Calculated properties

Task: estimate the r²SCAN result for Lu3Ga5O12 garnet.
Answer: bulk modulus 182 GPa

Task: estimate the r²SCAN result for Gd2Cu (I4/mmm).
Answer: bulk modulus 54 GPa

Task: estimate the r²SCAN result for Sr2SF2 (P-3m1).
Answer: bulk modulus 62 GPa

Q: What does r²SCAN give for Hf3Tc2In (P4/mmm)?
A: The bulk modulus is 150 GPa.

Q: What does r²SCAN+rVV10 give for CuMg8Cd16Zn7Se32 (C2)?
A: The bulk modulus is 56 GPa.

Task: estimate the r²SCAN+U result for Ga7Ti8AsF48 (P-1).
Answer: bulk modulus 29 GPa

Task: estimate the r²SCAN result for AlN (aluminum nitride) (Fm-3m).
Answer: bulk modulus 276 GPa
In the lab, it shows a bulk modulus of 221 GPa (rocksalt).

Q: What does r²SCAN give for Hf2Mo2C3 (R-3m)?
A: The bulk modulus is 264 GPa.

Q: What does r²SCAN+U+rVV10 give for CrOBr (chromium oxybromide) (Pmmn)?
A: The bulk modulus is 49 GPa.

Q: What does r²SCAN+rVV10 give for Ta9O21(PO4) (I-4)?
A: The bulk modulus is 200 GPa.

Q: What does r²SCAN give for Ca2Rh12Sn7 (P-6)?
A: The bulk modulus is 145 GPa.

Q: What does PBEsol give for Mn16Rh15AgSi16 (Cm)?
A: The bulk modulus is 163 GPa.